- EuHI (P4/nmm): r2SCAN+rVV10 nearest neighbours (Eu–H) 2.45 Å, nearest neighbours (Eu–I) 3.33 Å
- C10H6N4O4S2 (P21/c): r2SCAN+rVV10 formation energy -0.01 eV/atom